First-principles data

r²SCAN predicts that Y4CPSe2 in P2/m has a real relative permittivity (n² − k²) at 633 nm of 9.2 and an ε2 at 633 nm of 4.7. r²SCAN gives rhombohedral Pd3S2 in #155 a real relative permittivity (n² − k²) at 633 nm of -4.8 and an ε2 at 633 nm of 16. r²SCAN predicts that cubic Ag7Au in #225 has a real relative permittivity (n² − k²) at 633 nm of -17 and an ε2 at 633 nm of 1.4. r²SCAN gives tetragonal Ni5S4 in #121 a real relative permittivity (n² − k²) at 633 nm of -5.6 and an ε2 at 633 nm of 9.7. r2SCAN+rVV10 gives Ba3GaO in Pm-3m a real relative permittivity (n² − k²) at 633 nm of 1.3 and an ε2 at 633 nm of 9.4. r²SCAN gives tetragonal LaPd4Si2 in #136 a real relative permittivity (n² − k²) at 633 nm of -3.7 and an ε2 at 633 nm of 16. r²SCAN predicts that hexagonal ordered CaMg1.5Cd0.5 in #194 has a real relative permittivity (n² − k²) at 633 nm of -16 and an ε2 at 633 nm of 9.2. r²SCAN gives orthorhombic La4MgAg3 in #47 a real relative permittivity (n² − k²) at 633 nm of -4.3 and an ε2 at 633 nm of 14.